Compound & Space group & Case & Functional & Remark & Result \\
\hline
ZrSi2 (zirconium disilicide) & No. 63 & oxygen hopping between interstitial positions, slowest axis ∥ [010] & PBEsol + harmonic transition-state theory on rescaled r2SCAN geometries and vibrations & not checked against measurements; an unconverged hop may be higher; most of the impurity would be trapped at vacancies, so a measured diffusivity would be lower & log10 of the diffusion coefficient in m²/s at 100 °C -22.0; log10 of the diffusion coefficient in m²/s at 400 °C -15.1; log10 of the diffusion coefficient in m²/s at 800 °C -11.9; diffusion activation energy Q (from the slope of the Arrhenius plot at 400 °C) 1.15 eV; log10 of the diffusion pre-exponential factor D0 (m²/s) at 400 °C -6.5 \\
Si0.5Ge0.5(100), with OH on each dimer's Si and H on its Ge, on alternate sides of the row & - & C atom (in C2H6Al; bonded to 3 H and Al; one of 2 alike) of reacted AlMe3 (split into C2H7AlO (with OH from the slab, with no bond to the surface) and CH3 (on Si)), coverage 0.82 per nm² & PBEsol ΔSCF on r2SCAN+rVV10 geometries & not checked against measurements; one random arrangement of the alloy; other products may be lower & C 1s photoelectron binding-energy shift ΔEb, taking C bonded to 3 H and Al in gaseous (CH3)3Al as zero -1.32 eV \\
MgZnO2 (Pmc21) with Sb on 6.25% of the Zn sites (1.3×10²¹ cm⁻³) & - & ordered alloy, periodic array of neutral dopants, at the undoped r2SCAN lattice, site symmetry m, no spin-orbit coupling & HSE06 on r2SCAN geometries & not checked against measurements; another form is close in energy, and other methods may prefer it; the Fermi level is uncertain & penetration of the Fermi level into the conduction band 0.724 eV \\
the reaction CH3Cl* → CH3* + Cl* on Si-terminated Mo5Si3(110) & - & - & harmonic transition-state theory on optB88-vdW//rev-vdW-DF2 & the same calculation in rev-vdW-DF2 missed its lab check on barriers & log10 of the forward rate coefficient in s⁻¹ at 200 °C 11.2; log10 of the forward rate coefficient in s⁻¹ at 300 °C 11.7; log10 of the forward rate coefficient in s⁻¹ at 400 °C 12.1; log10 of the backward rate constant in site⁻¹ s⁻¹ at 300 °C and unit coverages -4.8; log10 of the reactive sticking probability at 300 °C -0.6 \\
rearranged form of bare monoclinic HfO2(001), after adsorbing 11.4 HBr per nm² & - & reaction HBr(g) → HBr(surface, split or whole), 1.05 nm² cell & RPBE//r2SCAN+rVV10 & not checked against measurements; a rebuilt layer, which a real surface needn't reach & coverage-averaged reaction energy, 0 → this coverage -0.54 eV; interval-averaged reaction energy (coverage from 8.5/nm² to the current coverage) 0.14 eV \\
hexagonal La2O3 & P-3m1 & F on O's site next to Ge on La's site, charge +1, spin 1/2, on the O site with 6 La at a mean 2.73 Å, about Cs symmetry, nucleus: La with 6 O at 2.33 to 2.69 Å and 1 F at 2.69 Å, 3.97 Å from the atom with the most spin, mean of 2 alike & r2SCAN on HSE06 geometries & this charge is never the stable one & Voronoi atomic spin population ρ 0.006 electrons \\
single Co adatom on Mo(110) with 0.25 ML Ru substituted into the top layer & - & - & r2SCAN+rVV10 & not checked against measurements; functionals disagree on its spin; the added element's arrangement is assumed & lowest hopping diffusion barrier 0.583 eV \\
(111)-oriented silicon with hydrogen surface termination outside the reaction site & - & band of the Si-H stretch of SiH bonded to three Si (2 modes per cell) beside the reacting site before the step B2H6(g) → BH3* + BH3(g) (at two neighbouring top atoms (bare Si and bare Si)), cell area 1.2 nm² & r2SCAN+rVV10 & - & mean harmonic wavenumber weighted by IR intensity 2148 cm⁻¹; anharmonic wavenumber ν̃_anh (Morse approximation) 2069 cm⁻¹; harmonic frequency with H replaced by D 1545 cm⁻¹ \\
amorphous In-Zn mixed oxide with a molar In-to-Zn ratio of 1:5 & - & O atom (of a hydroxyl; neighbours Zn at 2.03 Å (which has 4 O), In at 2.24 Å (6 O), In at 2.26 Å (5 O); H at 1.011 Å; 1.01 Å from the defect) at interstitial H (charge +1; as a hydroxyl; nearest metals Zn at 2.3 Å, Zn at 2.4 Å, In at 2.5 Å, In at 2.7 Å and Zn at 2.9 Å) & r2SCAN ΔSCF & a learned potential made the glass; without the cell's charged background, about 0.2 eV higher per unit of positive charge & oxygen 1s core-level binding energy minus its mean value in the film without defects 1.14 eV \\
polar o-HfO2 with 6.25% of the cations replaced by Mg and 3.12% of the O sites left vacant as compensation & - & (111) film under +2% biaxial strain, one quasirandom Hf30Mg2O62 supercell, lowest of the unconstrained polarization-reversal paths found, 32 f.u. reversed & HSE06 on r2SCAN+rVV10 geometries & - & calculated bandgap (at the transition state) 5.74 eV \\
Al7BN8 & No. 8 & tantalum-for-aluminum substitution, atomically ordered alloy, substitution at the 4b Wyckoff site, 4 neighbouring N atoms, average site–N distance 1.90 Å & r²SCAN & this charge state isn't settled & Bader charge of the Ta atom in charge state -2 1.33 e \\
(101) surface of α-cristobalite SiO2 with a single-silanol density of 4.9 nm⁻² & - & C atom (in C6H13O3V; bonded to 3 H and C; C-C 1.49 Å; one of 2 alike) of the adsorbed product of the step O-VO(OiPr)2* + H → O-VO(OiPr)(OCMe2)* + H2 (earlier: VO(OiPr)3 binds at O-H and loses OiPr as iPrOH), surface coverage 0.61 nm⁻² & r2SCAN ΔSCF on r2SCAN+rVV10 geometries & not checked against measurements; the product may have lower forms; less sure, as electrons probably drifted into a level that the hole pulls down & core-level C 1s binding-energy shift (relative to C bonded to 3 H and C in gaseous VO(OiPr)3) 0.57 eV; final-state (screening) part of the C 1s shift (relative to C bonded to 3 H and C in gaseous VO(OiPr)3) -0.60 eV \\
Hf–N bond breaking by HF2⁻(aq) in the Hf(OH)3-NHHf(OH)3 cluster model of an oxidized Hf nitride surface & - & 3 additional explicit waters, etchant concentration 1 mol/L, via initial coordination of the entering group to the metal & ωB97M-V/C-PCM//B3LYP-D4 & this method missed its lab check; the change with temperature is unreliable; rough, as its top isn't a saddle; the metal has fewer neighbors than in many solids, so may react far more easily than its film; the metal may hold too few waters; ωB97M-V's barriers on metals are below measured ones; forms with a further bridge, which can be much lower, were left out & log10 of the pseudo-first-order Eyring rate constant per bond in s⁻¹ at 80 °C and 1 mol/L etchant 3.3 \\
MoN (molybdenum mononitride) & No. 62 & rhodium hopping between interstitial positions, a > c > b & r²SCAN & - & Bader charge of Rh in the lowest-energy configuration 0.12 e; μ(Rh) in the lowest-energy state 0 μB; defect-induced volume change upon relaxation, lowest-energy state 20.3 Å^3; shortest Rh-N distance in the lowest-energy state 1.91 angstrom; shortest Rh-Mo distance in the lowest-energy state 2.42 angstrom \\
amorphous In-Zn oxide (In:Zn = 1:1) & - & In atom (bonded to 5 O; 2.56 Å from the defect) at an O vacancy holding one H (charge -1; as H on metal; the missing O was bonded to 1 In and 3 Zn; nearest metals Zn at 2.2 Å, Zn at 2.2 Å, Zn at 2.2 Å, In at 2.3 Å and Zn at 2.7 Å) & r²SCAN & such values missed their lab check, which had only other elements; a learned potential made the glass; it may ionize in a larger cell; metals trap two of the electrons, and in HSE06 such forms are almost never as stable as charge +1 & ¹¹⁵In quadrupole coupling C_Q (eQV_zz/h) 263 MHz; quadrupolar asymmetry 0.06 \\
amorphous In-Ga mixed oxide with a molar In-to-Ga ratio of 3:1 & - & O atom (neighbours In at 2.11 Å (which has 5 O), In at 2.14 Å (5 O), In at 2.25 Å (5 O), In at 2.55 Å (5 O); 2.35 Å from the defect) at an O vacancy (charge +2; the missing O was bonded to 3 In; nearest metals In at 2.2 Å, In at 2.3 Å, In at 2.4 Å, Ga at 3.6 Å and Ga at 3.8 Å), convolved with a 1 eV broadening function, energies calibrated on the observed peak of ZnO & LAK with a full core hole on r2SCAN geometries & such values missed their lab check; a learned potential made the glass; includes a lasting rearrangement of the glass & onset energy of the oxygen K-edge NEXAFS spectrum at the 0.25 Mb level 531.44 eV; O K-edge absorption centroid position in the 528–548 eV window 537.86 eV; photon energy of the 1st of 2 absorption maxima at the oxygen K edge 533.0 eV; O K-edge absorption peak energy (2nd of 2 peaks) 539.1 eV \\
amorphous Ga-Zn mixed oxide with a molar Ga-to-Zn ratio of 2:1 & - & O atom (bonded to 3 Ga; 3.97 Å from the defect) at an O vacancy holding one H (charge +1; as H on metal; the missing O was bonded to 2 Ga and 1 Zn; nearest metals Ga at 1.9 Å, Zn at 2.0 Å, Ga at 2.5 Å, Ga at 2.5 Å and Zn at 3.5 Å) & r²SCAN & not checked against measurements; a learned potential made the glass; includes a lasting rearrangement of the glass; without the cell's charged background, about 0.2 eV higher per unit of positive charge; with the core hole its sign may differ & O 1s binding energy shift in the initial-state approximation, relative to the O mean in the pristine film 0.17 eV; change in the atom's initial-state O 1s binding energy on introducing the defect 0.26 eV \\
first saddle point for oxidation of the Si-Si bond of SiH(SiH3)2-SiH3, a cluster model of silicon, by H2O2 in water & - & 2 further explicit waters, etchant at 1 mol/L, multistep oxidation; at this point: Si-O forms & ωB97M-V/SMD//B3LYP-D4 & - & bond order (Wiberg) of the Si–Si linkage to the departing fragment 0.97; IAO net charge q(Si) of the central atom 0.00 e; IAO atomic charge on the departing Si atom 0.47 e \\
Ag (silver) & No. 225 & free-standing 0.71 nm thick (111) film, thickness: 3 atomic layers, adsorbate: O (ordered, top side only), coverage: 6.9 atoms/nm² & PBEsol on rescaled r2SCAN geometries & - & DOS(EF) normalised by the number of atoms in the conductor 0.539 states/(eV atom) \\
Al3Ti (titanium trialuminide) & No. 139 & randomly placed interstitial N atoms, D0₂₂ structure, 6.2 defects per 100 lattice sites & PBEsol & - & typical N–N NN distance 3.06 angstrom; typical distance d(N–Ti) to the closest Ti atom 2.01 angstrom; typical distance d(N–Al) to the closest Al atom 1.97 angstrom; typical Ti–Ti NN distance 3.79 angstrom; typical distance d(Ti–Al) to the closest Al atom 2.69 angstrom; typical Al–Al NN distance 2.72 angstrom \\
the aqueous cleavage of the Si-O bond of Si(OH)2F-OH by F⁻ & - & 3 further explicit waters, etchant at 1 mol/L, associative path & PBE0-D3(BJ)/SMD//B3LYP-D4 & this method missed its lab check & complexation free energy at 25 °C (reactant complex minus separated reactants) -2.6 kJ mol⁻¹; free energy of the adduct intermediate relative to the isolated reactants at 25 °C 5.9 kJ mol⁻¹; Gibbs free energy of the product complex relative to the separated reactants at 25 °C 14.8 kJ mol⁻¹ \\
an As vacancy near the interface of pseudomorphic In0.5Ga0.5As on InP(001) & - & 6.6 Å into the In0.5Ga0.5As from interface 1, at a site bonded to 2 Ga + 2 In, Fermi level at the VBM of In0.5Ga0.5As, against grey As & HISS & one site in one model; the defect moves or rebonds away from this site; not converged with the cell's size; not checked against measurements & E_f (q = -3) 6.85 eV \\
decomposition of surface-bound BH2OC(CH3)(CHC(CH3)(O)) to adsorbed acetylacetonate and adsorbed BH2 on rhodium (211) & - & acac: acetylacetonate & harmonic transition-state theory on rev-vdW-DF2 & this method missed its lab check on barriers; a lower, chelated state may have been missed & log10 of the forward rate coefficient in s⁻¹ at 200 °C 4.7; log10 of the forward rate coefficient in s⁻¹ at 300 °C 6.2; log10 of the forward rate coefficient in s⁻¹ at 400 °C 7.3 \\
the aqueous cleavage of the Si-N bond of Si(OH)3-NHSi(NH2)3 (a cluster model of silicon nitride) by HF2⁻ & - & 3 further explicit waters, etchant at 1 mol/L, associative path & ωB97M-V/SMD//B3LYP-D4 & this method missed its lab check & complexation free energy at 25 °C (reactant complex minus separated reactants) -4.6 kJ mol⁻¹; free energy of the Si–F bond-forming transition state TS1 relative to the isolated reactants at 25 °C 53.0 kJ mol⁻¹; free energy of the adduct intermediate relative to the isolated reactants at 25 °C -6.1 kJ mol⁻¹; Gibbs free energy of the product complex relative to the separated reactants at 25 °C -29.1 kJ mol⁻¹ \\
cubic boron phosphide & - & cadmium-for-boron substitution & r2SCAN with HSE06 band edges & not converged with the cell's size; this method missed its lab check on levels & zero-phonon line for electron capture in charge state 0 1.03 eV; lattice reorganization energy λ (e⁻ capture, initial q = 0) 0.12 eV; avg. phonon energy (e⁻ capture at q = 0) 82 meV; lower bound on the electron–phonon coupling strength (Huang–Rhys S) for electron capture at defect charge 0 1.5; classical nonradiative multiphonon (NMP) barrier for electron capture in charge state 0 1.68 eV; luminescence band width at 300 K for capture of an electron by the defect with charge 0 0.25 eV \\
a single Nb adatom at a B step (with a triangular microfacet) of Au(111) & - & - & transition-state theory on r2SCAN+rVV10 & this method missed its lab check on barriers; only a scale, as the barrier is under 3 kT & rate constant k(400 °C) per path for terrace hops 1.6e+11 s⁻¹ \\
adsorbate-free Cu(110) surface & - & ordered monolayer of the amine C6H7N (R-NH2 → RNH2*, R = phenyl), 3.72 × 10¹⁴ molecules/cm², 1 per cell & optB88-vdW on rev-vdW-DF2 geometries & this kind of calculation missed its lab check; such changes were mostly too negative; noisy by about 0.05 eV; a thicker slab binds a little more weakly & work function shift ΔΦ on coating -1.63 eV \\
amorphous Ga-Zn mixed oxide with a molar Ga-to-Zn ratio of 1:1 & - & O atom (bonded to 2 Ga and 1 Zn; 3.69 Å from the defect) at an O vacancy (charge +2; the missing O was bonded to 2 Ga and 1 Zn; nearest metals Ga at 2.0 Å, Ga at 2.1 Å, Zn at 2.1 Å, Ga at 2.2 Å and Ga at 3.2 Å) & LAK on r2SCAN geometries & such values missed their lab check; a learned potential made the glass; includes a lasting rearrangement of the glass & ¹⁷O quadrupole coupling C_Q (eQV_zz/h) 5.53 MHz \\
bare RuAl(110) surface & - & ordered monolayer of the carboxylic acid C12H24O2 (R-COOH → RCOO* + ½ H2, R = undecyl), 3.99 × 10¹⁴ molecules/cm², 1 per cell & BEEF-vdW on rev-vdW-DF2 geometries & this kind of calculation missed its lab check; r2SCAN+rVV10's magnetism here may be an artefact; such changes were mostly too negative & work function shift ΔΦ on coating -0.86 eV \\
β-Si3N4(0001) slab with 6.0 NH2 and 6.0 NH surface sites per nm² & - & reaction N-ZrCl(NH2)2* + NH3 → N-Zr(NH2)3* + HCl (co-reactant's ligand exchange; following N-H* + ZrCl4 → N-ZrCl3* + HCl and then N-ZrCl3* + NH3 → N-ZrCl2(NH2)* + HCl and then N-ZrCl2(NH2)* + NH3 → N-ZrCl(NH2)2* + HCl; the grafted Zr is bonded to one N and three NH2 of the surface), 1.50 nm² supercell & transition-state theory on r2SCAN+rVV10 & this method missed its lab check on barriers; the products lie above the transition state & log10 of the rate constant (s⁻¹) for reaction from the adsorbed state at 300 °C 5.2; log10 of the rate constant (s⁻¹) for reaction from the adsorbed state at 400 °C 6.2 \\
K on W's site in amorphous WSi2 & - & mean over sites & PBEsol on r2SCAN geometries & not checked against measurements; a learned potential made the glass & substitution energy with bulk K and bulk W as reference states 3.95 eV \\
diffusion of the pair of substitutional Al and a vacancy on Ti sites along the (131) twin boundary in C54 TiSi2 & - & with a the shortest axis and c the longest & RPBE & not checked against measurements & ΔE_seg (reference: same defect in bulk TiSi2, negative = segregation favored) -1.52 eV \\